[r²SCAN on HSE06 geometries] tetragonal hafnium silicate in No. 141, titanium replacing hafnium next to the oxygen vacancy, charge +1, spin 1/2, about Cs symmetry, nucleus: O with 1 Si at 1.62 Å, 1 Ti at 2.07 Å and 1 Hf at 2.29 Å, 2.07 Å from the atom with the most spin, mean of 2 alike (remark: in a test radical the isotropic part was over 25% off the all-electron value): isotropic ¹⁷O hyperfine coupling a = 5.58 MHz, axial ¹⁷O hyperfine coupling b (A∥ = a + 2b) = -0.87 MHz
[r²SCAN on HSE06 geometries] sinoite (disilicon dinitride oxide), bismuth replacing silicon, charge -2, spin 1/2, about C1 symmetry, nucleus: O with 2 Si at 1.64 Å, 2.82 Å from the atom with the most spin (remark: this charge is never the stable one; in a test radical the isotropic part was over 25% off the all-electron value): isotropic ¹⁷O hyperfine coupling a = -5.25 MHz, axial ¹⁷O hyperfine coupling b (A∥ = a + 2b) = -1.54 MHz
[PBEsol on HSE06 geometries] HfZrO4 in Pc, Y on Zr's site next to interstitial H, polar orthorhombic phase, Hf and Zr in alternate (001) planes, charge +1, spin 1/2, about C1 symmetry, nucleus: O with 2 Hf at 2.08 to 2.13 Å, 1 Zr at 2.21 Å and 1 Y at 3.02 Å, 2.72 Å from the atom with the most spin (remark: a lower, rearranged state exists): isotropic ¹⁷O hyperfine coupling a = -5.82 MHz, axial ¹⁷O hyperfine coupling b (A∥ = a + 2b) = -12.2 MHz, quadrupole coupling eQVzz/h of ¹⁷O = 0.78 MHz, net spin on the atom (in its Voronoi cell) = 0.078 electrons
[hybrid DFT (HSE06)] magnesium oxide, boron replacing magnesium next to titanium replacing magnesium, charge +1, spin 1, about C1 symmetry, nucleus: O with 5 Mg at 2.08 to 2.12 Å and 1 Ti at 2.18 Å, 2.18 Å from the atom with the most spin: isotropic ¹⁷O hyperfine coupling a = 0.01 MHz, axial ¹⁷O hyperfine coupling b (A∥ = a + 2b) = -2.43 MHz, quadrupole coupling eQVzz/h of ¹⁷O = 0.55 MHz, field-gradient asymmetry η = 0.37, net spin on the atom (in its Voronoi cell) = 0.040 electrons, net p spin on the atom (in its PAW sphere) = 0.008 electrons
[r²SCAN on HSE06 geometries] tetragonal SrTiO3 in I4/mcm, Al on Ti's site next to interstitial H, charge +1, spin 1/2, about C1 symmetry, nucleus: O with 1 Al at 1.89 Å, 1 Ti at 2.17 Å and 2 Sr at 2.67 to 2.81 Å, with the most spin (remark: some of the distortion may be the host's own; in a test radical the isotropic part was over 25% off the all-electron value): isotropic ¹⁷O hyperfine coupling a = -66.9 MHz, axial ¹⁷O hyperfine coupling b (A∥ = a + 2b) = -72.4 MHz
[hybrid DFT (HSE06)] alpha-alumina in No. 167, gallium replacing aluminum next to an oxygen self-interstitial, charge -1, spin 1/2, about C1 symmetry, nucleus: O with 3 Al at 1.85 to 2.05 Å and 1 O at 1.86 Å, part of the defect, 1.86 Å from the atom with the most spin (remark: this charge is never the stable one): isotropic ¹⁷O hyperfine coupling a = -68.8 MHz, axial ¹⁷O hyperfine coupling b (A∥ = a + 2b) = -79.0 MHz, quadrupole coupling eQVzz/h of ¹⁷O = -6.20 MHz, field-gradient asymmetry η = 0.51, net spin on the atom (in its Voronoi cell) = 0.443 electrons, net s spin on the atom (in its PAW sphere) = 0.011 electrons
[DD-PBE0 on HSE06 geometries] monoclinic hafnium oxide, tin replacing hafnium next to tungsten replacing hafnium, charge 0, spin 1, about C1 symmetry, nucleus: O with 1 W at 2.04 Å, 1 Hf at 2.05 Å and 1 Sn at 2.10 Å, 2.04 Å from the atom with the most spin: isotropic ¹⁷O hyperfine coupling a = 1.67 MHz, axial ¹⁷O hyperfine coupling b (A∥ = a + 2b) = -4.15 MHz, quadrupole coupling eQVzz/h of ¹⁷O = 3.32 MHz, net spin on the atom (in its Voronoi cell) = 0.084 electrons
[PBEsol on HSE06 geometries] aluminum nitride, oxygen replacing nitrogen next to zirconium replacing aluminum, charge -1, spin 1/2, about Cs symmetry, nucleus: O with 3 Al at 1.78 to 1.96 Å and 1 Zr at 2.11 Å, part of the defect, 2.11 Å from the atom with the most spin: isotropic ¹⁷O hyperfine coupling a = 4.06 MHz, axial ¹⁷O hyperfine coupling b (A∥ = a + 2b) = -1.38 MHz, net spin on the atom (in its Voronoi cell) = 0.012 electrons
[DD-PBE0 on HSE06 geometries] monoclinic gallium oxide, chlorine replacing oxygen next to iron replacing gallium, charge +1, spin 5/2, on the O site with 3 Ga at a mean 1.91 Å and the Ga site with 6 O at a mean 2.00 Å, about C1 symmetry, nucleus: O with 2 Ga at 1.84 to 1.85 Å and 1 Fe at 1.93 Å, 1.93 Å from the atom with the most spin: isotropic ¹⁷O hyperfine coupling a = -15.6 MHz, axial ¹⁷O hyperfine coupling b (A∥ = a + 2b) = 1.75 MHz, quadrupole coupling eQVzz/h of ¹⁷O = 5.72 MHz, net spin on the atom (in its Voronoi cell) = 0.127 electrons
[PBEsol on HSE06 geometries] cubic Y2O3 in Ia-3, Cl on O's site, charge 0, spin 1/2, about C1 symmetry, nucleus: O with 4 Y at 2.23 to 2.29 Å, 3.87 Å from the atom with the most spin: isotropic ¹⁷O hyperfine coupling a = -12.4 MHz, axial ¹⁷O hyperfine coupling b (A∥ = a + 2b) = -2.13 MHz, quadrupole coupling eQVzz/h of ¹⁷O = -0.55 MHz, net spin on the atom (in its Voronoi cell) = 0.046 electrons
[r²SCAN on HSE06 geometries] α-quartz silica, zirconium replacing silicon next to a potassium interstitial defect, charge 0, spin 1/2, about C1 symmetry, nucleus: O with 1 Si at 1.58 Å, 1 Zr at 2.03 Å and 1 K at 2.65 Å, 2.03 Å from the atom with the most spin (remark: this charge is never the stable one; in a test radical the isotropic part was over 25% off the all-electron value): isotropic ¹⁷O hyperfine coupling a = -9.06 MHz, axial ¹⁷O hyperfine coupling b (A∥ = a + 2b) = -3.63 MHz
[r²SCAN on HSE06 geometries] hexagonal lanthanum oxide in No. 164, manganese replacing lanthanum, charge +1, spin 3/2, about Cs symmetry, nucleus: O with 1 Mn at 1.76 Å and 3 La at 2.41 to 2.44 Å, 1.76 Å from the atom with the most spin (remark: this charge is never the stable one; in a test radical the isotropic part was over 25% off the all-electron value): isotropic ¹⁷O hyperfine coupling a = -3.09 MHz, axial ¹⁷O hyperfine coupling b (A∥ = a + 2b) = 5.83 MHz
[r²SCAN on HSE06 geometries] monoclinic zirconia in No. 14, manganese replacing zirconium, charge +1, spin 2, about C1 symmetry, nucleus: O with 1 Mn at 2.05 Å and 3 Zr at 2.16 to 2.48 Å, 2.05 Å from the atom with the most spin (remark: in a test radical the isotropic part was over 25% off the all-electron value): isotropic ¹⁷O hyperfine coupling a = -0.88 MHz, axial ¹⁷O hyperfine coupling b (A∥ = a + 2b) = 1.61 MHz
[hybrid DFT (HSE06)] monoclinic IGZO in No. 10, tin replacing gallium next to zinc on the gallium site, Ga and Zn ordered in rows, charge +1, spin 1/2, about C1 symmetry, nucleus: O with 1 Ga at 1.94 Å and 2 Zn at 2.06 to 2.11 Å, with the most spin: isotropic ¹⁷O hyperfine coupling a = -53.5 MHz, axial ¹⁷O hyperfine coupling b (A∥ = a + 2b) = -120 MHz, quadrupole coupling eQVzz/h of ¹⁷O = -12.2 MHz, field-gradient asymmetry η = 0.23, net spin on the atom (in its Voronoi cell) = 0.790 electrons, net s spin on the atom (in its PAW sphere) = 0.012 electrons
[hybrid DFT (HSE06)] wurtzite ZnO in P63mc, Te on O's site, charge +1, spin 1/2, about C1 symmetry, nucleus: O with 4 Zn at 1.95 to 1.99 Å, 3.42 Å from the atom with the most spin: isotropic ¹⁷O hyperfine coupling a = -11.8 MHz, axial ¹⁷O hyperfine coupling b (A∥ = a + 2b) = -5.79 MHz, quadrupole coupling eQVzz/h of ¹⁷O = -1.07 MHz, field-gradient asymmetry η = 0.29, net spin on the atom (in its Voronoi cell) = 0.035 electrons, net s spin on the atom (in its PAW sphere) = 0.002 electrons
[DD-PBE0 on HSE06 geometries] rutile germanium dioxide, ruthenium replacing germanium, charge 0, spin 1, about D2h symmetry, nucleus: O with 2 Ge at 1.88 Å and 1 Ru at 1.95 Å, 1.95 Å from the atom with the most spin, mean of 2 alike: isotropic ¹⁷O hyperfine coupling a = 0.31 MHz, axial ¹⁷O hyperfine coupling b (A∥ = a + 2b) = -4.76 MHz, quadrupole coupling eQVzz/h of ¹⁷O = 7.27 MHz, net spin on the atom (in its Voronoi cell) = 0.080 electrons
[DD-PBE0 on HSE06 geometries] anatase titanium dioxide in No. 141, nitrogen replacing oxygen next to nitrogen replacing oxygen, charge -1, spin 1/2, about C1 symmetry, nucleus: O with 3 Ti at 1.89 to 2.02 Å, 2.8 Å from the atom with the most spin (remark: this charge is never the stable one): isotropic ¹⁷O hyperfine coupling a = -8.54 MHz, axial ¹⁷O hyperfine coupling b (A∥ = a + 2b) = -3.55 MHz, quadrupole coupling eQVzz/h of ¹⁷O = -0.90 MHz, net spin on the atom (in its Voronoi cell) = 0.021 electrons